DFT results

At the vdW-DF3-opt2 level, RbAuH2I4 (space group I222) shows a hole mass (harmonic mean over directions) of 0.963 m_e.

At the HSE06+D3(BJ) level, Lu2BrClI4 (space group Pm) (remark: doubtful) shows a hole mass (harmonic mean over directions) of 0.697 m_e.

At the DFT-r2SCAN level, BeAu2Br4 (space group No. 121) shows a hole mass (harmonic mean over directions) of 0.803 m_e.

According to DFT-r2SCAN, ScInN2 (space group P4/nmm) has a hole mass (harmonic mean over directions) of 0.506 m_e.

According to DFT (LDA), KTlH2Cl4 (space group No. 97) has a hole mass (harmonic mean over directions) of 0.541 m_e.

At the SOGGA11 level, AgIn2AsS2 (space group I-4m2) shows a hole mass (harmonic mean over directions) of 0.268 m_e, a shear modulus (Hill average) of 17.68 GPa, a Young's modulus (Hill average) of 46.10 GPa, an elastic constant C11 of 70.40 GPa and an elastic constant C12 of 17.46 GPa.

At the DFT-r2SCAN level, Au3TaSeTe3 (space group No. 160) shows a hole mass (harmonic mean over directions) of 0.313 m_e.

At the r²SCAN+rVV10+SOC level, SrCd4Se2S3 (space group Immm) shows a hole mass (harmonic mean over directions) of 0.484 m_e.

At the DFT-r2SCAN level, In2Ga5AlP8 (space group P3m1) shows a hole mass (harmonic mean over directions) of 0.362 m_e.

At the MS1 level, CdIn2SnO6 (space group No. 146) shows a hole mass (harmonic mean over directions) of 1.877 m_e.

According to GLLB-SC, Sn2PtSe6 (space group No. 162) has a hole mass (harmonic mean over directions) of 0.397 m_e.

At the vdW-DF3-opt2 level, Ba4N2HI (space group No. 166) (remark: doubtful) shows a hole mass (harmonic mean over directions) of 1.321 m_e.